DFT results

When cubic Ag₂NiSn [F4̄3m] is calculated with rSCAN, the density of states N(E) averaged over approximately EF ± 0.2 eV is 0.391 states/eV per atom and the mean Fermi velocity ⟨vF⟩ is 8.589 10⁵ m/s. When rhombohedral Al₄C₂Sn [R3m] is calculated with PBE, the density of states N(E) averaged over approximately EF ± 0.2 eV is 0.236 states/eV per atom. We ran LAK on cubic KBi₂ [Fd3̄m] (remark: doubtful) and found that its density of states N(E) averaged over approximately EF ± 0.2 eV is 0.637 states/eV per atom. When RuNiCuAl [P4mm] (-2% uniaxial strain along [001]) is calculated with WC, the density of states N(E) averaged over approximately EF ± 0.2 eV is 0.999 states/eV per atom, the mean Fermi velocity ⟨vF⟩ is 2.569 10⁵ m/s, the elastic strain energy is 2.118 meV atom⁻¹ and the stress along the uniaxial loading direction (positive for tension) is -2.663 GPa.